DFT results

Formula & Symmetry & Method & Remark & top zone-centre optical mode [cm⁻¹] \\
\hline
Sc$_{3}$Ru$_{3}$BP$_{2}$ & No. 189 & SevenNet-0 (machine-learned potential) & without LO-TO splitting & 429 \\
CsLiTiF$_{6}$ & No. 149 & PET-MAD-S 1.6 (machine-learned potential) & without LO-TO splitting & 602 \\
MgYAuAg & F-43m & r²SCAN & without LO-TO splitting & 210 \\
V$_{4}$Mo$_{5}$ & No. 139 & PET-OMat-S (machine-learned potential) & without LO-TO splitting & 291 \\
TlHfSe2Cl & P21/m & PET-MAD-S 1.6 (machine-learned potential) & without LO-TO splitting & 290 \\
NiAu$_{4}$Zn$_{3}$ & No. 123 & PBEsol & without LO-TO splitting & 193 \\
Hf2TaSe6 & R-3 & rVV10 & without LO-TO splitting & 221 \\
TiMnSb & No. 129 & GAM & without LO-TO splitting & 315 \\
MgPtGa$_{3}$ & No. 107 & MACE-MPA-0 (machine-learned potential) & without LO-TO splitting & 227 \\
Mg$_{3}$RhPt$_{2}$In$_{3}$ & No. 189 & PET-OMat-S (machine-learned potential) & without LO-TO splitting & 245 \\
FePt$_{4}$Pd & No. 123 & PBEsol & without LO-TO splitting & 262 \\
Au$_{2}$Ga$_{5}$ & No. 15 & r²SCAN & without LO-TO splitting & 249 \\
Ni$_{5}$In & No. 65 & r²SCAN & doubtful; without LO-TO splitting & 260 \\
MnNi2 & I41/amd & MACE-MPA-0 (machine-learned potential) & without LO-TO splitting & 260 \\
Y$_{3}$Si & No. 62 & PBEsol & without LO-TO splitting & 284 \\
LaIr$_{2}$In$_{2}$ & No. 139 & PBEsol & without LO-TO splitting & 183 \\
K2HgCl4 & C2/m & MACE-MPA-0+D3(BJ) (machine-learned potential) & without LO-TO splitting & 261 \\
V$_{4}$Rh$_{5}$ & No. 139 & PET-OMat-S (machine-learned potential) & without LO-TO splitting & 270 \\
RaCoN3 & C2/m & PET-MAD-S 1.6 (machine-learned potential) & without LO-TO splitting & 1789 \\
Sc$_{4}$PdGa$_{3}$ & No. 123 & PBEsol & without LO-TO splitting & 254 \\
Rb2NaLaF6 & I4/m & PET-MAD-S 1.6 (machine-learned potential) & without LO-TO splitting & 451 \\
BaPtGa & P4/nmm & SevenNet-l3i5 (machine-learned potential) & without LO-TO splitting & 151 \\
Cs$_{4}$KAu$_{5}$ & No. 123 & PET-MAD-S 1.6+D3(BJ) (machine-learned potential) & without LO-TO splitting & 127 \\
SrMgBiI & R-3m & SevenNet-0+D3(BJ) (machine-learned potential) & without LO-TO splitting & 199 \\